DFT results

Li8Be4SnGe3 in P-43m by rSCAN (remark: doubtful: it includes the strain energy of another functional's geometry) -> energy of mixing from Li2BeSn and Li2BeGe in the F-43m structure 10.58 meV/atom